Computed values

With RPBE + defect scattering theory, we obtain for TiSi2 (space group Fddd) (with a the shortest axis and c the longest) (remark: not checked against measurements; this defect holds the excess only below a site fraction of about 7e-10 at 400 °C) a ρ0 per at.% excess Si (dilute limit, Ti vacancies) of 49.6 uOhm cm.

With DD-PBE0 on r2SCAN geometries, we obtain for a-SiOC with 9% C and no H, with a single Li interstitial (Fermi level at mid-gap) (remark: not checked against measurements; the glass is a bond-switching model) a ground-state charge state of 1 e.